DFT results

- AlYb2SbO6 (I4/m): HSE06 computed band gap 0.56 eV
- ZnSc2La (P4/mmm): r2SCAN ħω_p 3.76 eV, root-mean-square Fermi velocity 4.43 ×10⁵ m/s, resistivity–mean free path product (ρλ) 16.3 ×10⁻¹⁶ Ω m², lowest Drude plasma frequency 0.74 eV, ωp,max 4.58 eV, resistivity scaling figure of merit ρλ for the best axis 11.1 ×10⁻¹⁶ Ω m²
- In2Ni3Ti2 (R-3m): r2SCAN modulus of the indium nuclear quadrupole coupling e²Qq/h 45.8 MHz, In NQR frequency ν_NQR (highest line) 7.64 MHz
- Al5NiMnZr (I4mm): r2SCAN colour parameter L* 77, CIELAB a* (+ red, − green) 2, CIELAB b* 2, C*ab 3
- IrNi2MgO6 (R3): r2SCAN+U Ni 3d orbital occupancy per atom 8.2, centroid of the occupied Ni 3d PDOS (E_VBM = 0) -3.06 eV, Ir 5d orbital occupancy per atom 6.1, centroid of the occupied Ir 5d PDOS (E_VBM = 0) -4.82 eV, O 2p orbital occupancy per atom 5.1, centroid of the occupied O 2p PDOS (E_VBM = 0) -3.62 eV
- Sr3P2 (strontium phosphide) (Ia-3): r2SCAN+rVV10 Bader partial charge averaged over Sr sites 1.41 e, Bader partial charge averaged over P sites -2.12 e
- ZnF3 (Pm-3m): r2SCAN Zn 3d orbital occupancy per atom 9.6, occupied Zn 3d band center relative to the Fermi level -4.64 eV, F 2p orbital occupancy per atom 5.6, occupied F 2p band center relative to the Fermi level -1.72 eV
- MnGa2SeS3 (P1): r2SCAN volume 22.7 Å^3/atom
- Pb2GeS4 (P21/c): r2SCAN r2SCAN-calculated gap in the absence of spin-orbit effects 2.21 eV [measured: band gap 2.29 eV (α, monoclinic)]
- Ca4InGe (C2/c): r2SCAN volume-normalized absorption cross section of a small nanosphere in water (400–700 nm) 31 μm²/μm³, volume-normalized absorption cross section of a small nanosphere in water (700–1350 nm) 5.2 μm²/μm³
- HgAsP (R3m): HSE06 computed Eg^dir 1.47 eV, computed Eg (with SOC) 0.70 eV, computed direct gap Eg,dir with spin-orbit coupling included 1.40 eV
- Bi3InTe6 (R3m): r2SCAN+rVV10 electron DOS effective mass 0.48 m_0, effective density of states in the conduction band at 300 K 8.3e+18 per cm³, gap to the next-higher conduction band 1.01 eV, effective mass (holes) 0.53 m_0, hole DOS effective mass 0.51 m_0, hole effective density of states (Nv) at 300 K 9.1e+18 per cm³